First-principles data

Crystal, Symmetry, Case, Method, Remark, Result
Sc2Ta3C4, C2/m, "(001) surface, 20.6 Å film", HSE06 hybrid DFT, -, calculated band gap 0.0 eV
CaAg6Ga4, P-6m2, "Pb substitutional on Ag (10-fold site), 1 in 18", r2SCAN meta-GGA, -, lattice constant a 7.458 Å; lattice constant c 4.329 Å; mean distance from the doped site to its 10 nearest neighbours 3.082 Å; change in volume per atom 2.344 %
Mg2VO4, Fd-3m, "Pt substitutional on vanadium, 1 in 4", DFT (PBEsol), -, lattice constant a 8.418 Å; mean distance from the doped site to its 4 nearest neighbours 2.080 Å; change in volume per atom 3.298 %
RuI3, R-3, "2D form, 3 layers", rVV10, -, work function 5.4 eV
Zr6AuSn2, P31m, "neutral Au-on-Sn antisite, 27-atom cell, from the pure elements", r²SCAN+D3(BJ)+SOC, doubtful: it includes the strain energy of another functional's geometry, formation energy 1.0 eV
wurtzite BeO, P63mc, "P substituting for O, 6.25% P", r²SCAN+SOC, -, "net spin moment of the cell 1 μB; largest spin moment on one atom 0.355 μB; largest orbital moment on one atom, in size 0.000 μB"
Ag6Cu, R-3, "(11-20) surface, 3.7 Å film", r²SCAN+rVV10, -, surface energy 1.4 J/m2
FeNi6, R-3, "(10-11) surface, 4.1 Å film", r2SCAN meta-GGA, -, mean distance to the nearest neighbour 2.350 Å; distance between the film's outermost nuclei 3.240 Å; shortest distance between two atoms 2.329 Å
Ta8Pd, I4/mmm, "(100) surface, 19.3 Å film", r2SCAN meta-GGA, -, density of states within about 0.2 eV of the Fermi level 0.875 states/eV per atom
La4RuCu3, Pmm2, "Zn substitutional on Cu (next to 7 La and 2 Ru), 1 in 12", r2SCAN meta-GGA, -, lattice constant a 4.063 Å; lattice constant b 4.668 Å; lattice constant c 10.48 Å; mean distance from the doped site to its 9 nearest neighbours 3.055 Å; change in volume per atom 0.590 %
Ti2CuAl3, P3m1, "neutral missing Al atom (site 2 of 3), 24-atom cell", OFR2, -, density of states within about 0.4 eV of the Fermi level 0.686 states/eV per atom
Ta7Ni6, R-3m, "(10-11) surface, 4.2 Å film", r2SCAN meta-GGA, -, density of states within about 0.2 eV of the Fermi level 0.988 states/eV per atom
GeSi5, Cc, "P substitutional on Si (site 3 of 5), 1 in 60", r2SCAN meta-GGA, "doubtful: the k-mesh, or the interpolation on it, may be too coarse", lattice constant a 6.680 Å; lattice constant b 11.65 Å; lattice constant c 6.681 Å
MnFeB2, Amm2, "(010) surface, 7.2 Å film", PET-OMat-S (machine-learned potential), -, surface energy 3.2 J/m2
Sc2BiO, P4/nmm, "neutral missing Sc atom (10-fold site), 32-atom cell, from the pure elements", MACE-MPA-0 (machine-learned potential), -, formation energy 1.3 eV
FePt, C2/m, "(100) surface, 4.3 Å film", MEAM (force field), -, surface energy 2.3 J/m2
Mg2Cd4S2TeSe3, C2, -, DFT (PBEsol), -, volume 22 Å³/atom
Cs3K2AuAs2, R-3m, "(11-20) surface, 14.9 Å film", DFT (PBEsol), -, electron affinity 1.9 eV
TaNi5, C2/m, "(110) surface, 12.8 Å film", vdW-DF3-opt2, -, work function 5.1 eV
HfZr4Zn, P4/mmm, "(110) surface, 8.9 Å film", DFT (PBEsol), -, work function 4.0 eV
PtNi3Si5, P3m1, "Ga substituting for Si (site 5 of 5), 1 in 20", optB88-vdW, -, density of states within about 0.4 eV of the Fermi level 0.300 states/eV per atom
Sr2YAg2, P4/mbm, "In substitutional on Ag, 1 in 12", HSE06 hybrid DFT, -, density of states within about 0.4 eV of the Fermi level 0.696 states/eV per atom
TiTaCo2, P4/mmm, "neutral Ti on the Ta site, 32-atom cell", MGGAC, -, density of states within about 0.4 eV of the Fermi level 0.734 states/eV per atom
FeNi5, P4/mmm, "(110) surface, 10.4 Å film", HSEsol, "doubtful: the run may have ended in a false, metastable or unconverged electronic or spin state", work function 4.5 eV